First-principles data

Ge was studied in GGA-PBE, where its GH equals 43.82 GPa, its Hill Young's modulus EH equals 105.9 GPa, its relative energy ΔE vs. the lonsdaleite-type polymorph equals -16.42 meV per atom, its VRH Poisson's ratio equals 0.209, its empirical Vickers hardness estimate equals 6.616 GPa and its longitudinal wave speed cL in a polycrystal equals 4.866 km/s. Experiment gives it a shear modulus of 56.46 GPa, a Young's modulus of 128 GPa, a Poisson's ratio of 0.278 (diamond cubic, 125 to 375 K), a microindentation hardness of 800 kgf/mm², or 7.85 GPa (single crystal) and a longitudinal speed of sound of 5.32 km/s. Within PET-OMat-S (machine-learned potential), AuCdGa4 (Pmn21) is found to have a GH of 7.89 GPa, a Hill Young's modulus EH of 22.40 GPa, a VRH Poisson's ratio of 0.420, a longitudinal wave speed cL in a polycrystal of 2.680 km/s, an aggregate shear-wave velocity VS of 0.994 km/s and an elastic-constant Debye temperature TD of 123.0 K. PbCd2S3 (Cc) (ordered Cc structure) was studied in GGA-PBE, where its GH equals 7.15 GPa, its Hill Young's modulus EH equals 20.24 GPa, its largest normal-mode wavenumber at the simulation cell's Brillouin-zone center equals 267.2 cm^-1, its total-energy difference E − E(ordered Imm2) equals -1.634 meV per atom, its VRH Poisson's ratio equals 0.415 and its longitudinal wave speed cL in a polycrystal equals 3.149 km/s. Within MACE-MPA-0+D3(BJ) (machine-learned potential), CaMg2As2 (P-3m1) is found to have a GH of 37.81 GPa, a Hill Young's modulus EH of 93.35 GPa, a stiffness matrix element C11 of 111.2 GPa, a stiffness matrix element C12 of 43.51 GPa, a stiffness matrix element C13 of 30.80 GPa and a stiffness matrix element C33 of 97.85 GPa.